{"formula": "SiO2 on Si(111)", "case": "model's 20 Si atoms bonded to three Si and one O in the Si in a stack", "xc": "PBEsol on HSE06 geometries", "remark": "atoms' shifts narrowly missed their lab check; one small model of the interface; the frozen core made Si's shifts 12% too large in test molecules", "mean initial-state Si 2p binding-energy shift (relative to the mean line inside the Si) [eV]": 0.50, "lowest initial-state Si 2p binding-energy shift (relative to the mean line inside the Si) [eV]": 0.30, "highest initial-state Si 2p binding-energy shift (relative to the mean line inside the Si) [eV]": 0.67}